Calculated properties

rev-vdW-DF2 predicts that adsorbed Al(N(CH3)2)2[MeC(NMe)2] on the aluminum/ruthenium-terminated (110) surface of RuAl (Me-amd: N,N'-dimethylacetamidinate) has a minimum adsorbate–surface Al–Ru distance of 2.56 Å, a shortest Al(adsorbate)–Al(surface) bond length of 2.72 Å, a minimum adsorbate–surface N–Ru distance of 2.16 Å, a minimum adsorbate–surface H–Ru distance of 1.99 Å, a longest Al-N bond length in the adsorbate of 1.97 Å and a longest C-N bond length in the adsorbate of 1.50 Å. DLPNO-CCSD(T)/CBS//B3LYP-D4 plus ωB97M-V/SMD solvation gives B–N bond rupture of B(NH2)2–NHB(NH2)2, a boron nitride cluster model, by water-solvated HF (with 3 extra explicit water molecules and 1 M etchant, via an associative route) (remark: this method missed its lab check; the change with temperature is unreliable; probably overstates the barrier, as another protonated group would leave first) a log10 k (Eyring, per bond, k in s⁻¹, 80 °C, 1 M etchant) of 4.9. r²SCAN+rVV10 predicts that the band of the bend of OH bonded to three La (mixed with the bend of OH bonded to Hf and two La; the 3rd highest in wavenumber of 3 such; 6 modes per cell) at the reacting site after the step O-H* + HfCl4 → O-HfCl3* + HCl on hydroxyl-terminated hexagonal La2O3(0001) with a surface OH density of 10.0 nm⁻² (simulation cell of 1.2 nm²) (remark: such values missed their lab check in r2SCAN+rVV10; one of several forms of this termination; the product may have lower forms; less sure, as it couples to atoms that were held) has an intensity-weighted mean harmonic frequency of 500 cm^-1 and a harmonic wavenumber with deuterium substituted for hydrogen of 367 cm^-1. HSE06 + transition-state theory with a kT/h prefactor predicts that a C dangling bond (backed by three Si) near the interface of SiO2 on the polar faces of 4H-SiC (model 3) (0.8 Å into the 4H-SiC from interface 2, the C face, (000-1), of 4H-SiC against SiO2, total charge 0, reaction: C• + H2 → C-H + H) (remark: one path at one site in one model; this method missed its lab check) has a log10 of the ZPE-corrected reverse rate constant in s⁻¹ at 125 °C of 10.5 and a log10 of the ZPE-corrected reverse rate constant in s⁻¹ at 400 °C of 11.7. r2SCAN meta-GGA gives a Mg_Ga-Ga_As pair in GaAs (most stable geometry for each charge state) a lowest eigenvalue of the elastic dipole tensor in charge state 0 (positive for lattice expansion) of -0.5 eV, a middle principal value of the elastic dipole tensor P_ij at q = 0 (positive = expands the crystal) of 5.5 eV and a largest eigenvalue of the defect force-dipole tensor at charge 0 (positive when the defect expands the lattice) of 10.7 eV. HSE06 on r²SCAN geometries predicts that a Ga atom (bonded to 5 O; to 6 O without the defect; 2.41 Å from the defect) at an O vacancy holding one H (charge -1; as H on metal; the missing O was bonded to 3 Ga; nearest metals Ga at 1.5 Å, Ga at 2.1 Å, Ga at 2.4 Å, Ga at 3.7 Å and Ga at 3.8 Å) in amorphous In-Ga-Zn oxide (In:Ga:Zn = 1:4:1) (remark: such values missed their lab check; a learned potential made the glass; metals trap two of the electrons, and in HSE06 such forms are almost never as stable as charge +1) has a ⁷¹Ga QCC (C_Q) of 18.3 MHz. DFT (PBEsol) predicts that H migration along the fcc Ir Σ11 (113)[1-10] symmetric tilt GB (remark: the same calculation in r2SCAN missed its lab check) has an E_a along [1-10], with any defect formation energy included of 0.23 eV, an E_a along [33-2], with any defect formation energy included of 0.63 eV, a change in diffusion activation energy from bulk to boundary (direction of lowest activation energy) of -0.19 eV and a Q_gb,min − Q_bulk + E_seg of -0.57 eV. r2SCAN meta-GGA predicts that the Rh_Ti defect in rutile (TiO2) (magnetic moment 2 μB in charge state +1 and 1 μB in charge state 0, metastable configuration in charge states +1 and 0) (remark: depends on the cell's size; this method missed its lab check) has a (0/+) thermodynamic transition level above the valence band edge of 0.43 eV and a donor ionization energy (0/+) of 1.78 eV. RPBE//r²SCAN+rVV10 gives the reaction Al* + F* + Zn(C2H5)2(g) → Al(C2H5)* + ZnF(C2H5)(g) at a top Al atom (originally bonded to 6 F) on 6-coordinate surface site on α-AlF3(01-12) (cell area 1.92 nm²) (remark: not checked against measurements) a reaction energy ΔE for taking up the ligand of 0.94 eV. DD-PBE0 predicts that interstitial F in amorphous In-Ga-Zn oxide (In:Ga:Zn = 5:1:6) (at a site where it rests at charge -1 as a fluoride ion, with F bonded to Zn at 2.07 Å, Zn at 2.11 Å, In at 2.19 Å, Fermi level at the conduction band minimum, against ½F2) (remark: a learned potential made the glass; not checked against measurements; one site in one model) has a formation energy at charge -1 of -3.52 eV. r²SCAN+rVV10 gives Ge,Ce-codoped polar orthorhombic Hf0.5Zr0.5O2 (Pca2₁) with 3.12% Ge and 3.12% Ce on the cation sites (stress-free cell, one SQS of composition Hf15Zr15GeCeO64, uniform +P to -P reversal, polar ↔ spacer layers) (remark: this method missed its lab check; another path to the same state is lower; real films switch at far lower fields) an E_c,int from the path's maximum slope, forward direction of 14.6 MV/cm and a backward intrinsic coercive field (maximum-slope estimate from the switching path) of 14.1 MV/cm. HSE06 on r²SCAN geometries gives an O atom (bonded to 2 Ga and 1 Zn at 1.84 to 1.98 Å) in amorphous gallium zinc oxide with an atomic Ga:Zn ratio of 1:1 (no defects, quench #6) (remark: such values missed their lab check; a learned potential made the glass) a nuclear quadrupole coupling constant C_Q of ¹⁷O of 5.36 MHz. r2SCAN meta-GGA gives a V_N-Hf_Si pair in β-Si3N4 (N site with 3 Si ligands, mean bond length 1.73 Å, net spin moment 1 μB when the charge is +2 and 0 μB when it is +1) (remark: one charge is never the lowest (negative U); one charge would lose its carrier to a band) a ΔQ (+2/+1) of 4.64 amu^½ Å and a largest atomic displacement between the +2 and +1 charge states of 0.73 Å. LDA on r²SCAN+rVV10 geometries gives a (110) slab in vacuum with 4 cation layers cleaved from bulk α-PbO2-type GeO2 (space group Pbcn) (indexing cell 4.3 Å × 5.3 Å × 4.8 Å, H2O uptake of 2 per 33 Å² per side) (remark: the same calculation in r2SCAN+rVV10 missed its lab check) a surface formation energy (mean of both faces, relative to the crystal and free H2O at 0 K) of -0.74 J/m2 and a binding energy per adsorbed H2O relative to the pristine film (negative for favorable binding) of -2.316 eV. r²SCAN on r²SCAN+rVV10 geometries predicts that intact adsorbed Pt(MeCp)Me3 on bare, unpassivated (110) NiAl (θ = 1.08 nm⁻²) has a post-adsorption work function φ of 4.52 eV. r2SCAN meta-GGA predicts that an In atom (bonded to 5 O; to 6 O without the defect; 2.71 Å from the defect) at interstitial H (charge -1; as H on metal; nearest metals In at 1.7 Å, In at 1.8 Å, In at 2.7 Å, Zn at 3.4 Å and Zn at 3.6 Å) in amorphous indium zinc oxide with an atomic In:Zn ratio of 5:1 (remark: not checked against measurements; a learned potential made the glass; usually not the lowest form at this charge; without the cell's charged background, about 0.2 eV higher per unit of positive charge; with the core hole its sign may differ) has an initial-state chemical shift of the In 1s binding energy from its mean in the defect-free film of 0.24 eV and an In 1s binding energy shift in the initial-state approximation, relative to the same atom without the defect of -0.19 eV. r²SCAN on HSE06 geometries predicts that S on O's site next to S on O's site in beta-Ga2O3 (C2/m) (charge +1, spin 1/2, on the O site with 3 Ga at a mean 1.91 Å and the O site with 3 Ga at a mean 1.91 Å, about Ci symmetry, nucleus: O with 3 Ga at 1.84 to 1.95 Å, 3.14 Å from the atom with the most spin, mean of 2 alike) (remark: this charge is never the stable one) has a ¹⁷O quadrupole coupling constant of 5.20 MHz and a local spin population from Voronoi analysis of 0.015 electrons. r²SCAN+rVV10//rev-vdW-DF2 gives the reaction CH3OH* → CH3* + OH* on Ru(10-15) precovered with 1.2 dmbd per nm² (1.69 nm² cell, dmbd: 2,3-dimethylbutadiene) (remark: the same calculation in rev-vdW-DF2 missed its lab check on clean surfaces' barriers; the clean surface was searched harder than the layer; the clean surface's cell may differ in width) a coverage-induced shift of the transition-state energy from its clean-surface value, both relative to the gas phase of 0.20 eV. ωB97X-D3(BJ) gives the gas-phase reaction Sn(OH)Cl + H2O → Sn(OH)2 + HCl a Sn-O distance (new bond, first product) of 1.98 Å, a Mayer bond order of the new Sn-O bond in the first product of 0.94, a Hirshfeld atomic charge of tin in product 1 of 0.51 e, a length of the newly formed H–Cl bond in the second product of 1.28 Å and a Mayer bond order of the new H-Cl bond in the second product of 0.99. PBEsol ΔSCF on HSE06 geometries predicts that an N atom (bonded to 1 Si at 1.70 Å and 3 Ga at 2.03 to 2.08 Å; bonded to the added Si; 1.3 Å into the GaN from the interface at the Ga face (0001) of GaN) at a Ga dangling bond (backed by three N) with Si in place of the Ga (charge +2; 1.3 Å into the GaN from the interface at the Ga face (0001) of GaN) in a stack of SiO2 on the polar faces of GaN (remark: atoms' shifts narrowly missed their lab check; one small model of the interface) has a N 1s CLS vs. the mean BE in the defect-free GaN interior of 1.30 eV, a ΔE_init(N 1s) relative to the mean binding energy inside defect-free GaN of 1.17 eV and a ΔE_B(N 1s), final-state component, referred to the average line inside the GaN in the defect-free structure of 0.13 eV. BEEF-vdW + harmonic transition-state theory on rescaled rev-vdW-DF2 geometries and vibrations predicts that outward migration of O at the Si-terminated (021) surface of C49-TiSi2 (axes a < c < b, 1.2 O atoms/nm², from its most stable site 2.37 to 4.73 Å deep to that up to 2.37 Å deep) (remark: not checked against measurements; the real surface would probably be partly covered by its own adatoms) has a log₁₀ rate constant (s⁻¹) at 200 °C of 8.6, a log₁₀ rate constant (s⁻¹) at 300 °C of 9.4 and a log₁₀ rate constant (s⁻¹) at 400 °C of 9.9. PBEsol + non-self-consistent spin-orbit coupling on rescaled r²SCAN geometries predicts that a freestanding [010]-oriented nanowire, 0.99 nm in diameter, of PdSi (Pnma, orthorhombic) (18-atom Pd9Si9 repeat unit, axial transport at 300 K) (remark: not checked against measurements) has a ballistic conductance at -0.2 eV relative to the Fermi level of 5.92 G₀, a ballistic conductance at -0.1 eV relative to the Fermi level of 5.08 G₀, a ballistic conductance at +0.1 eV relative to the Fermi level of 3.53 G₀ and a ballistic conductance at +0.2 eV relative to the Fermi level of 5.49 G₀. DD-PBE0 on HSE06 geometries predicts that the Hg_C defect in cubic diamond (C) (spin-1/2 defect with charge -1 in a roughly C_3v configuration) has a total net spin on carbon atoms of 0.84 electrons and a total net spin on mercury atoms of 0.16 electrons. harmonic transition-state theory on rev-vdW-DF2 gives the reaction Mo(CH2CHCH2)Cp(CO)2* → MoCp(CO)2* + CH2CHCH2* on Mo(321) precovered with 10.8 NH per nm² (A = 1.67 nm²) (remark: this method missed its lab check on clean surfaces' barriers; only an estimate, as no saddle converged; may be too fast, as any rise to the separated fragments isn't counted) a log10(s_r) at 300 °C, with s_r the reactive sticking coefficient without blocking by the layer of -10.5.